Computed values

We ran PET-MAD-S 1.6+D3(BJ) (machine-learned potential) on Mg4SeSTe2 (Aem2) and found that its energy of formation is -1.3 eV/atom.
We ran rev-vdW-DF2 on Ti2N2BrI (Pmm2) and found that its energy of formation is -1.5 eV/atom.
We ran RPA@r2SCAN on MgAlInGeO6 (R3) and found that its energy of formation is -2.5 eV/atom.
When GaBiSe4 (Cmmm) is calculated with r2SCAN, the energy of formation is 0.0 eV/atom.
We ran rev-vdW-DF2 on Ag7Ga (Fmmm) (remark: doubtful: it includes the strain energy of another functional's geometry) and found that its energy of formation is 0.0 eV/atom.
We ran r2SCAN on TiV3In2B2 (P3m1) and found that its energy of formation is -0.3 eV/atom.
We ran r2SCAN+rVV10 on ReWTe4 (P-3m1) (remark: doubtful) and found that its energy of formation is 0.0 eV/atom.
When CeLaCd3Pb3 (P-4m2) is calculated with r2SCAN, the energy of formation is -0.4 eV/atom.
We ran PET-OMat-S (machine-learned potential) on Mg4PdCu2 (R-3m) and found that its energy of formation is -0.2 eV/atom.
We ran r2SCAN on CsLiTeSe (P3m1) and found that its energy of formation is -0.9 eV/atom.
When CaBi2NbO6 (R3) is calculated with SCAN (remark: doubtful: it includes the strain energy of another functional's geometry), the energy of formation is -2.1 eV/atom.
When MgCePd2P2 (P-3m1) is calculated with PBEsol, the energy of formation is -1.0 eV/atom.
We ran rVV10 on HfSb (P63/mmc) and found that its energy of formation is -0.3 eV/atom.
We ran MACE-MPA-0+D3(BJ) (machine-learned potential) on Ag2ZnGeS2Se2 (Fmm2) and found that its energy of formation is -0.3 eV/atom.
We ran HSE06 on Rb2MgCl2Br2 (I4/mmm) (remark: doubtful: it includes the strain energy of another functional's geometry) and found that its energy of formation is -2.0 eV/atom.
When K2Ba2SbBi (P4mm) is calculated with PET-OMAD-S (machine-learned potential), the energy of formation is -0.7 eV/atom.
We ran r2SCAN on Pt4Ni3Sn (I4/mmm) (spins ferromagnetic) (remark: doubtful) and found that its energy of formation is -0.2 eV/atom.
When NbNi5 (F-43m) is calculated with rev-vdW-DF2 (remark: doubtful: it includes the strain energy of another functional's geometry), the energy of formation is -0.2 eV/atom.
When LiTiSn2O6 (I4/m) is calculated with HSE06 (remark: doubtful: it includes the strain energy of another functional's geometry), the energy of formation is -1.7 eV/atom.
We ran PBEsol+D3 on CsNa2As (R-3m) and found that its energy of formation is -0.4 eV/atom.
We ran PET-OMAD-S (machine-learned potential) on Hg2CaGe (Fm-3m) and found that its energy of formation is -0.3 eV/atom.
We ran HSE06 on MnPd2Al4 (R-3m) (remark: doubtful: it includes the strain energy of another functional's geometry) and found that its energy of formation is -0.7 eV/atom.
We ran HSE06 on Ba2UMgS6 (Fm-3m) (remark: doubtful: it includes the strain energy of another functional's geometry) and found that its energy of formation is -1.8 eV/atom.
When Zr5TaSiC3 (P3m1) is calculated with PBEsol, the energy of formation is -0.6 eV/atom.